First-principles data

Compound; Symmetry; System; experiment; Method; Remark; Result
InGaAl2P4; P3m1; (11-20) surface, 9.8 Å film; -; SCAN; -; conduction band minimum below the vacuum level 3.9 eV
PbGeSi₄C₄Sn₂; Cm, #8; -; -; PBEsol; -; "theoretical density 5.538 g/cc; mean nearest-neighbour (NN) spacing 2.058 Å; length of lattice vector a 20.37 Å; cell length b 3.213 Å; c 6.210 Å; conventional unit cell angle β 90.78 deg"
2H-SiC; P63mc; (10-10) surface, 10.7 Å film, hydrogen-capped; -; PBEsol; -; valence band maximum below the vacuum level 4.9 eV
FeAl; Pm-3m; (110) surface, 10.2 Å film; -; PBE; -; vacuum work function 4.6 eV
Zn₅S₄Se; R3m, #160; (112̄0) slab, film thickness 3.8 Å; -; PBEsol; -; conduction band minimum below the vacuum level 3.2 eV
wurtzite ZnSe; P6₃mc, #186; (112̄0) slab, film thickness 6.1 Å; ZnSe (F-43m): surface energy = 0.6 J/m² ((110) face, fracture energy, fracture experiments); PBE; -; surface energy 0.3 J/m²
NaMnP (sodium manganese phosphide); P4/nmm, #129; (100) slab, film thickness 7.5 Å; -; SevenNet-l3i5 (machine-learned potential); -; surface energy 0.8 J/m²
double perovskite Ba₂YNbO₆; -; -; -; WC; doubtful: it includes the strain energy of another functional's geometry; formation energy from the elements -3.3 eV/atom
HfMn3Fe3Ge6; P2; -; -; r2SCAN; -; "near-Fermi-level density of states (DOS, window half-width ≈ 0.4 eV) 0.493 states/eV per atom; spin polarization near the Fermi level 4.21 %; maximum site-projected spin moment 2.821 μB"
FePd intermetallic; R3̄m, #166; (112̄0) slab, film thickness 8.2 Å; -; PET-OMat-S (machine-learned potential); -; surface energy 1.7 J/m²
ScAlPb₄Nb₂O₁₂; Amm2, #38; -; -; TPSS; doubtful; electron effective mass 0.93 m_e
CuPt-ordered InGaSb₂; -; neutral gallium monovacancy (V_{Ga}), 28-atom supercell; -; PBE; -; "mean outward relaxation of the nearest neighbours around the defect -0.292 Å; maximum change in position of a host atom 0.745 Å"